First-principles data

According to GFN1-xTB (tight binding), ordered W0.5Mo0.5Se2 [Cm] (under 6 GPa) (remark: without LO-TO splitting) has a highest-frequency Γ mode without LO–TO splitting of 318 cm⁻¹.
At the DFT-LDA level, CsCl-type TiRu (uniaxially strained by -1.5% along [111]) (remark: without LO-TO splitting) shows a highest-frequency Γ mode without LO–TO splitting of 245 cm⁻¹.
According to WC, ordered In0.75Al0.25As0.5Sb0.25P0.25 [Cm] (remark: doubtful: it includes the strain energy of another functional's geometry) has an In3AlAs2Sb2–In3AlAs2P2 mixing energy (Cmm2 endmembers as reference) of 14.81 meV per atom.
According to r2SCAN meta-GGA, NaBiSTe [R3m] (remark: doubtful) has a hole conductivity effective mass (directional harmonic mean) of 0.676 mₑ.
At the optB88-vdW level, HgGeCl6 [R-3] shows a hole conductivity effective mass (directional harmonic mean) of 1.631 mₑ, a shear modulus (VRH average) of 9.47 GPa, an aggregate Young's modulus Y (VRH) of 26.00 GPa, a C11 of 47.64 GPa and a C12 of 27.25 GPa.
According to HISS, Sc2RhNi [P4/mmm] has a softest optical mode frequency at q = 0 (negative if unstable) of 136.4 cm⁻¹.
According to r2SCAN meta-GGA, ordered Ga0.5Al0.5P0.5Sb0.5 [Pmc21] has an E_form of -0.38 eV atom⁻¹.
According to r2SCAN meta-GGA, Na3TaSe3S [Cm] has a D_calc of 3.473 g/cm^3, a mean nearest-neighbour distance of 2.509 Å, a cell parameter a of 8.940 Å, a b-axis length of 9.138 Å, a lattice parameter c of 7.457 Å and a β angle of the conventional unit cell of 125.4 degrees.
According to DFT (PBEsol), SrCaS2O8 [P-3m1] has an E_form of -2.28 eV atom⁻¹.
According to r2SCAN+SOC, BaMg [Fd-3m] has a volume per atom of 36.3 Å3/atom.
At the HSE06 hybrid DFT level, YHf2Ir2 [Fmmm] shows a volume per atom of 21.7 Å3/atom.
According to BEEF-vdW, Tl2ZnSiTe4 [I-42m] has an E_form of -0.30 eV atom⁻¹.
According to PET-OMat-S (machine-learned potential), AgInS2 [P-4m2] (remark: without LO-TO splitting) has a highest-frequency Γ mode without LO–TO splitting of 272 cm⁻¹.
According to PET-OMat-S (machine-learned potential), ZrTaW2Ge2 [P4mm] (remark: doubtful: the cell is unstable against strain in DFT) has a C11 of 213.4 GPa, a C12 of 238.2 GPa, a C13 of 112.3 GPa, a C33 of 348.3 GPa and a C44 of 62.97 GPa.
At the PET-OMAD-S (machine-learned potential) level, CsBe4As3 [P4/mmm] shows an E_form of -0.27 eV atom⁻¹.
At the r2SCAN meta-GGA level, RbCa4P2As [P4/mmm] shows a hole conductivity effective mass (directional harmonic mean) of 0.598 mₑ.
According to DFT (PBEsol), Pt4Pd5Au3 [Cm] has a computed E_g of 0.00 eV.
At the HSE06 hybrid DFT level, YZnGa [P63mc] (under 4 GPa) (remark: without LO-TO splitting) shows a highest-frequency Γ mode without LO–TO splitting of 228 cm⁻¹.
At the DFT-LDA level, In3VO4 [Imm2] shows an E_form of -1.67 eV atom⁻¹.
At the PET-OMat-S (machine-learned potential) level, CoNiZn2 [P4/mmm] shows a volume per atom of 12.0 Å3/atom.
According to SOGGA, Nb3W [Fm-3m] has a softest optical mode frequency at q = 0 (negative if unstable) of 170.1 cm⁻¹.
According to r2SCAN meta-GGA, InGaBSb3 [Cc] has an E_form of 0.04 eV atom⁻¹.
At the GW (G0W0 from r2SCAN) level, alpha-PtO2 [P63mc] ((0001)-plane biaxial strain: +1%) shows a computed direct band gap of 3.270 eV.
According to optB88-vdW, cubic perovskite RbCaCl3 has a softest optical mode frequency at q = 0 (negative if unstable) of 47.98 cm⁻¹.